Hf3ZrO8 (#38), [001] axis strained by +3%, remaining dimensions unchanged
functional: DFT (PBEsol)
lowest optical phonon at the zone centre (negative if imaginary): 56.09 cm⁻¹
mean electronic relative permittivity: 5.185
long-wavelength refractive index (mean over directions): 2.277